crystal & system & method & remark & surface stress along the cell's 7.16 Å edge (positive if tensile) [N/m] & surface stress perpendicular to the cell's 7.16 Å edge (positive if tensile) [N/m] & magnitude of the shear surface stress along the cell's 7.16 Å edge [N/m] \\
\hline
free-standing Hf$_{0.5}$Zr$_{0.5}$O$_2$ slab (parent phase: tetragonal P42/nmc, orientation: (101), cation layers: 5) & indexed on a 3.6 × 3.6 × 5.2 Å cell, Hf and Zr in alternate planes, with 3 NH3 taken up on each face per 45 Å² cell & r²SCAN+rVV10 & not checked against measurements; it may have no barrier to the lower form; only metastable & 0.77 & -1.04 & 1.20 \\